DFT results

| crystal | symmetry | case | method | result |
|---|---|---|---|---|
| PbTiF6 | Fm-3m | +3% uniaxial strain along [001], other dimensions held | MACE-MPA-0+D3(BJ) (machine-learned potential) | strain energy 6.134 meV atom⁻¹; uniaxial normal stress (compression negative) 2.833 GPa |
| titanite-type CaGe2O5 | C2/c | -1% strain applied along the [010] axis | rigid-ion Morse (force field) | strain energy 0.834 meV atom⁻¹; uniaxial normal stress (compression negative) -2.248 GPa |
| AuAlS2 | C2/c | -0.75% biaxial strain in the (001) plane | PET-OMat-S (machine-learned potential) | strain energy 0.809 meV atom⁻¹; avg. in-plane stress (+ = tension) -0.877 GPa |
| rock-salt VC | Fm-3m | sheared by +3.38% between the [110] and [001] axes | PET-OMat-S (machine-learned potential) | strain energy 6.382 meV atom⁻¹; shearing stress 6.808 GPa |
| NaLiTa2S4 | P-3m1 | under biaxial strain of -1.5% in the (0001) plane, other dimensions fixed | r²SCAN | strain energy 6.236 meV atom⁻¹; avg. in-plane stress (+ = tension) -4.131 GPa |
| RbKLi2Se2 | P4mm | biaxially strained by -3% in the (110) plane | LDA | strain energy 9.531 meV atom⁻¹; avg. in-plane stress (+ = tension) -2.320 GPa |
| L12-ordered Au3Cu | - | biaxially strained by -1% in the (110) plane | HSE06 | strain energy 1.501 meV atom⁻¹; avg. in-plane stress (+ = tension) -1.594 GPa |
| chalcopyrite CuBSe2 | I-42d | +1.5% strain applied along the [110] axis | MS-PBEl | strain energy 1.256 meV atom⁻¹; uniaxial normal stress (compression negative) 1.973 GPa |
| Zn5Se4Te | I-4m2 | +2% biaxial strain in the (100) plane, other dimensions held | r²SCAN | strain energy 8.301 meV atom⁻¹; avg. in-plane stress (+ = tension) 2.667 GPa |
| Ga9NAs8 | P31m | +2.4% biaxial strain in the (10-10) plane, other dimensions held | r²SCAN | strain energy 13.66 meV atom⁻¹; avg. in-plane stress (+ = tension) 4.115 GPa |
| NaGaAs | C2/m | sheared by +1.12% between the [001] and [010] axes | GGA-PBEsol | strain energy 0.097 meV atom⁻¹; shearing stress 0.128 GPa |
| Hf2GeS4Se2 | Cm | -1% uniaxial strain along [010] | r2SCAN+rVV10 | strain energy 0.991 meV atom⁻¹; uniaxial normal stress (compression negative) -1.363 GPa |
| Mn2AlB2 MAB phase | - | uniaxial strain ∥ [100]: +2%, transverse dimensions constant | PET-OMat-S (machine-learned potential) | strain energy 4.629 meV atom⁻¹; uniaxial normal stress (compression negative) 7.881 GPa |
| PbSe2 | I4/mcm | under biaxial strain of +1.5% in the (001) plane, other dimensions fixed | r²SCAN | strain energy 4.698 meV atom⁻¹; avg. in-plane stress (+ = tension) 1.788 GPa |
| Ta8Al | I4/mmm | +0.5% biaxial strain in the (001) plane | PET-OMAD-S (machine-learned potential) | strain energy 0.431 meV atom⁻¹; avg. in-plane stress (+ = tension) 0.777 GPa |
| Ba2HgO2Br2 | C2/m | -1.2% strain applied along the [001] axis | r²SCAN | strain energy 0.518 meV atom⁻¹; uniaxial normal stress (compression negative) -0.522 GPa |
| CaY2SnO6 | R3 | biaxially strained by +1.5% in the (10-10) plane | r2SCAN+rVV10 | strain energy 4.036 meV atom⁻¹; avg. in-plane stress (+ = tension) 3.117 GPa |
| Ag2Al2SSe3 | C2 | +3.6% uniaxial strain along [100] | r²SCAN | strain energy 4.267 meV atom⁻¹; uniaxial normal stress (compression negative) 1.675 GPa |
| Cs2RbAsF6 | Fm-3m | +1.6% uniaxial strain along [110] | r²SCAN | strain energy 0.417 meV atom⁻¹; uniaxial normal stress (compression negative) 0.401 GPa |
| MgS2 | Pa-3 | under biaxial strain of +2% in the (001) plane, other dimensions fixed | vdW-DF3-opt2 | strain energy 6.969 meV atom⁻¹; avg. in-plane stress (+ = tension) 2.814 GPa |
| SrNiRuGe2 | I-4m2 | biaxially strained by -3% in the (001) plane | MACE-MPA-0 (machine-learned potential) | strain energy 10.57 meV atom⁻¹; avg. in-plane stress (+ = tension) -2.919 GPa |
| MgCN2 | R-3m | sheared by +2.25% between the [11-20] and [1-100] axes | BEEF-vdW | strain energy 0.914 meV atom⁻¹; shearing stress 1.129 GPa |
| Li7TaO6 | R3 | under biaxial strain of +2.4% in the (0001) plane, other dimensions fixed | PET-OMat-S+D3(BJ) (machine-learned potential) | strain energy 7.274 meV atom⁻¹; avg. in-plane stress (+ = tension) 5.096 GPa |
| Sr2Mg2SiGe | P4mm | -0.75% strain applied along the [110] axis | HSE06 | strain energy 0.375 meV atom⁻¹; uniaxial normal stress (compression negative) -0.624 GPa |